{"compound": "orthorhombic AlGaInN₃", "space_group": "Imm2", "system": "neutral N vacancy (V_N) (next to 2 Ga and 2 In), 30-atom cell, from the pure elements", "method": "PW91", "remark": "doubtful: it includes the strain energy of another functional's geometry", "defect formation energy [eV]": 2.07}
{"compound": "Ge7Si3", "space_group": "R3m", "system": "neutral Si vacancy (site 2 of 3), 30-atom cell, Si-rich", "method": "SevenNet-l3i5 (machine-learned potential)", "defect formation energy [eV]": 2.07}
{"compound": "cubic Nb", "space_group": "Im-3m", "system": "neutral B interstitial (Bᵢ), 32-atom cell, from the pure elements", "method": "PBE", "defect formation energy [eV]": 0.09}
{"compound": "hexagonal TiN", "space_group": "P6₃/mmc", "system": "neutral C interstitial (Cᵢ), 36-atom cell, N-rich", "method": "PBEsol", "defect formation energy [eV]": 5.46}